Computed values

formula  space group  system  theory  lowest E_f(Hg_In + In_Hg) [eV]
Sc2Hg3In3  Pmmm  elements: Hg and In  DFT-r2SCAN  -0.04